Computed values

## restructured clean β-Si3N4(0001) after N-to-F exchange of 4.0 N nm⁻² at 3 F per N removed, periodic surface cell, 1.50 nm² in area
rev-vdW-DF2//r²SCAN+rVV10 results
remark: a rebuilt layer, which a real surface needn't reach
E_vac(modified) − E_vac(unmodified), each relative to the potential deep in the slab: 1.05 eV

## initially bare Si0.5Ge0.5(100), with buckled dimers (p(2×2)), after adsorbing 0.8 HF per nm², 1.23 nm² cell
HSE06//r²SCAN+rVV10 results
remark: one random arrangement of the alloy; r2SCAN+rVV10 missed its lab check on level shifts
E_vac(modified) − E_vac(unmodified), each relative to the potential deep in the slab: 0.12 eV

## a rearranged form of amorphous SiO2 with free OH, after adsorbing 5.5 HCl per nm², 1.45 nm² cell
HSE06//r²SCAN+rVV10 results
remark: a rebuilt layer, which a real surface needn't reach; one patch of a glass that a learned potential made
E_vac(modified) − E_vac(unmodified), each relative to the potential deep in the slab: 0.30 eV

## a-HfO2 surface prepared with 6.7 OH per nm² and then dosed to an uptake of 1.7 HCl per nm², periodic surface cell, 1.20 nm² in area
RPBE//r²SCAN+rVV10 results
remark: one patch of a glass that a learned potential made
E_vac(modified) − E_vac(unmodified), each relative to the potential deep in the slab: 0.51 eV

## Si(110), with one H on each top Si atom, after adsorbing 9.6 H per nm², 1.25 nm² cell
r²SCAN+rVV10 results
remark: a rebuilt layer, which a real surface needn't reach; this method missed its lab check on level shifts
E_vac(modified) − E_vac(unmodified), each relative to the potential deep in the slab: 0.06 eV

## surface formed by adsorbing 6.2 HF per nm² on fluorinated rutile SnO2(110) with terminal and bridging F coverages of 4.7 and 4.7 nm⁻², respectively, periodic surface cell, 1.29 nm² in area
HSE06//r²SCAN+rVV10 results
remark: a rebuilt layer, which a real surface needn't reach; sensitive to the slab's thickness
E_vac(modified) − E_vac(unmodified), each relative to the potential deep in the slab: -1.35 eV

## initially bare bixbyite In2O3(111), after adsorbing 1.7 HBr per nm², 1.78 nm² cell
r²SCAN+rVV10 results
E_vac(modified) − E_vac(unmodified), each relative to the potential deep in the slab: -0.05 eV

## initially bare anatase TiO2(101), after replacing 1.7 O per nm² by S, periodic surface cell, 1.16 nm² in area
rev-vdW-DF2//r²SCAN+rVV10 results
E_vac(modified) − E_vac(unmodified), each relative to the potential deep in the slab: 0.28 eV